## Li4YAs2 in R-3m, rhombohedral, (10-11) slab
DFT-r2SCAN results
surface formation energy: 0.70 J m-2

## Zr2SnC MAX phase, (0001) slab
DFT-r2SCAN results
surface formation energy: 1.88 J m-2

## LiBa7W8O32 in I-4, tetragonal, (103) slab
DFT-r2SCAN results
surface formation energy: 0.49 J m-2

## Sr17Cu18ZnP18 in C2, (310) surface
DFT-r2SCAN results
surface formation energy: 0.91 J m-2

## Y4Ni3Zn in Pm, monoclinic, (101) slab, no spin
DFT-r2SCAN results
surface formation energy: 1.24 J m-2

## Bi2GeO5 in Cmc21, orthorhombic, (311) slab
r2SCAN+rVV10 results
surface formation energy: 0.96 J m-2

## BaTm2Te4 in Pnma, (101) surface
r2SCAN+rVV10 results
surface formation energy: 0.73 J m-2

## 1T-MoS2, (01-12) slab
rev-vdW-DF2 results
remark: perhaps lowered by a distortion
surface formation energy: 0.32 J m-2